Calculated properties

We ran SevenNet-0+D3(BJ) (machine-learned potential) on I1 La1 N2 Th1 (P2₁/m, #11) (2 GPa) and found that its volume is 23.6 Å³/atom.